HfNbCGe [P-3m1, no. 164], +1.2% biaxial strain in the (11-20) plane / DFT-PBEsol / density of states within about 0.2 eV of the Fermi level 0.367 states/eV per atom / energy relative to the unstrained cell 3.980 meV/atom / mean in-plane stress, positive in tension 3.791 GPa
Fe3Co3Ni [I4mm, no. 107], -2.4% biaxial strain in the (110) plane / DFT-PBEsol / density of states within about 0.2 eV of the Fermi level 1.050 states/eV per atom / spin polarisation near the Fermi level -35.60 % / largest spin moment on one atom 2.470 μB / energy relative to the unstrained cell 8.466 meV/atom / mean in-plane stress, positive in tension -5.335 GPa
ε-tantalum(III) nitride [P-62m, no. 189], +3% uniaxial strain along [1-100], other dimensions held / DFT-PBEsol (remark: doubtful: the average over energy may be far from the value at the Fermi level itself, and can even change the other way) / density of states within about 0.2 eV of the Fermi level 0.106 states/eV per atom
Ni6Zn2N [P4/mmm] / optB86b-vdW / density of states within about 0.2 eV of the Fermi level 0.732 states/eV per atom
Co2Ga2Ge [P-3m1, no. 164], +1% biaxial strain in the (0001) plane / DFT-PBEsol / density of states within about 0.2 eV of the Fermi level 0.691 states/eV per atom / energy relative to the unstrained cell 2.618 meV/atom / mean in-plane stress, positive in tension 3.224 GPa
indium(II) sulfide [Pm-3m, no. 221] / DFT (LDA) / density of states within about 0.2 eV of the Fermi level 0.246 states/eV per atom / mean Fermi velocity 10.72 10⁵ m/s
MnFe2Co3 [C2/m] / hybrid DFT (HSE06) / density of states within about 0.2 eV of the Fermi level 0.267 states/eV per atom / spin polarisation near the Fermi level -31.82 % / largest spin moment on one atom 3.488 μB
Hf6CN2 [P-31m, no. 162], -1.5% biaxial strain in the (10-10) plane / r2SCAN-L / density of states within about 0.2 eV of the Fermi level 0.803 states/eV per atom
Hf2TaMn3 [R-3m, no. 166] / DFT (r2SCAN) / density of states within about 0.2 eV of the Fermi level 0.668 states/eV per atom / spin polarisation near the Fermi level -21.69 % / shear modulus (Hill average) 73.40 GPa / Young's modulus (Hill average) 184.8 GPa / elastic constant C11 250.6 GPa / elastic constant C12 62.60 GPa
ZrPdGe4 [P2/m, no. 10] / OFR2 / density of states within about 0.2 eV of the Fermi level 0.452 states/eV per atom
In2SnSe [Pmn2_1, no. 31] / hybrid DFT (HSE06) / density of states within about 0.2 eV of the Fermi level 0.057 states/eV per atom
NbWMoSe6 [Cm, no. 8], at 2 GPa / rVV10 / density of states within about 0.2 eV of the Fermi level 0.435 states/eV per atom
cubic perovskite BaMoO3 [Pm-3m] / DFT (r2SCAN) / density of states within about 0.2 eV of the Fermi level 0.384 states/eV per atom / shear modulus (Hill average) 101.7 GPa / Young's modulus (Hill average) 259.8 GPa / elastic constant C11 346.6 GPa / elastic constant C12 118.2 GPa / elastic constant C44 94.16 GPa [experiment: shear modulus = 94 GPa (cubic perovskite)]
Y3Se4 [R-3m, no. 166] / hybrid DFT (HSE06) / density of states within about 0.2 eV of the Fermi level 0.237 states/eV per atom
TaVPd [P4mm], at 3 GPa / DFT (r2SCAN) / density of states within about 0.2 eV of the Fermi level 0.858 states/eV per atom
Li6Cu2In [Immm] / hybrid DFT (HSE06) / density of states within about 0.2 eV of the Fermi level 0.309 states/eV per atom